With DFT-PBEsol, we obtain for C migration by the interstitial mechanism in Au (Fm-3m) (path: the lowest for long-range travel) (remark: this method missed its lab check) a lowest principal value of the elastic dipole difference, saddle point minus orientation-averaged ground state (positive = expansive) of -4.4 eV, an intermediate principal value of the saddle-point elastic dipole tensor relative to the orientation-averaged ground state (positive = expansive) of 1.3 eV and a largest principal value of the saddle-point elastic dipole tensor relative to the orientationally averaged ground-state dipole tensor (positive for lattice expansion) of 1.3 eV.

With DFT-HSE06, we obtain for Pt migration by the interstitial mechanism in α-Al2O3 (R-3c) (path: the lowest for long-range travel, charge +2) (remark: a change of spin could lower the barrier; a rival form or path lies close; the supercell may bias an open shell's anisotropy; not checked against measurements) a lowest principal value of the elastic dipole difference, saddle point minus orientation-averaged ground state (positive = expansive) of -4.0 eV, an intermediate principal value of the saddle-point elastic dipole tensor relative to the orientation-averaged ground state (positive = expansive) of 7.0 eV and a largest principal value of the saddle-point elastic dipole tensor relative to the orientationally averaged ground-state dipole tensor (positive for lattice expansion) of 27.0 eV.